DFT results

| Crystal | Space group | System | Method | Remark | Result |
|---|---|---|---|---|---|
| Gd2Mo3O12 | P-421m | - | r2SCAN | has imaginary modes | most negative vibrational frequency of the lattice -41 cm^-1; highest phonon frequency ω_max 1000 cm^-1; ω_LO,max at Γ 998 cm^-1 |
| Cu2GeS3 | No. 36 | - | r2SCAN | - | square of the largest thickness-shear coupling factor k 0.4 %; maximum clamped-film piezoelectric constant e_31,f 0.17 C/m²; maximum harvesting FOM (e_31,f)²/(ε_0ε_r) 0.27 GPa |
| La5Ni6In11 | Cmmm | - | r2SCAN | - | average frequency weighted by the La partial VDOS 100 cm^-1; average frequency weighted by the Ni partial VDOS 140 cm^-1; average frequency weighted by the In partial VDOS 111 cm^-1 |
| ordered In0.5Al0.5N | No. 33 | - | r2SCAN | - | percentage change in lattice constant a for a volume change of 1% 0.34; percent change in lattice parameter b per 1% change in volume 0.33; % change in c per 1% change in cell volume 0.33 |
| magnesium beryllium aluminum oxide (Mg3BeAl8O16) | No. 186 | T/K = 600 | r2SCAN | - | lattice thermal conductivity (k_L) 10 W/mK; monoisotopic lattice thermal conductivity 10 W/mK; lattice contribution to the thermal conductivity with 100 nm grains 7.5 W/mK; lattice heat diffusivity 2.5 mm²/s; constant-volume volumetric heat capacity ρc_v 4.00 MJ/(m³ K); anharmonic linewidth/frequency (heat-capacity-weighted, %) 1.7 |
| ClHILa | No. 186 | - | r2SCAN+rVV10 | - | specific heat at constant volume at 298 K 0.260 J/g·K |
| BaGe4N7Y | No. 186 | hole carriers | r2SCAN + spin-orbit coupling | - | peak relaxation-time-normalized power factor at 300 K 19 ×10¹⁰ W/(m K² s); peak relaxation-time-normalized power factor at 600 K 28 ×10¹⁰ W/(m K² s); peak relaxation-time-normalized power factor at 900 K 35 ×10¹⁰ W/(m K² s) |
| gold aluminum sulfide (AuAl5S8) | No. 216 | - | r2SCAN | - | vib. free energy (50 K) 49 meV per atom; vib. free energy (100 K) 46 meV per atom; vib. free energy (200 K) 34 meV per atom; vib. free energy (298 K) 14 meV per atom; vib. free energy (600 K) -90 meV per atom; vib. free energy (1000 K) -286 meV per atom |
| Mo2S2Se4W | No. 156 | - | r2SCAN and r2SCAN+rVV10 | - | ε_s 12 |
| sodium titanium oxide (Na4TiO4) | No. 2 | conduction electrons | r2SCAN + spin-orbit coupling | - | peak relaxation-time-normalized power factor at 300 K 3.3 ×10¹⁰ W/(m K² s); peak relaxation-time-normalized power factor at 600 K 9.3 ×10¹⁰ W/(m K² s); peak relaxation-time-normalized power factor at 900 K 17 ×10¹⁰ W/(m K² s) |
| rubidium vanadium sulfide (RbV5S8) | No. 8 | T/K = 600 | r2SCAN | - | median phonon group velocity (heat-carrying modes, κ_max direction) 2.0 km s⁻¹; median relaxation time τ of the heat carriers in the direction of maximum thermal conductivity 3.5 ps |
| GaNi2O6Sb | No. 146 | - | HSE06 | - | ε_∞ 4.23; refr. index 2.06; birefringence Δn 0.014; R (below E_g) 0.120; electronic polarizability 12.8 Å³ per formula unit |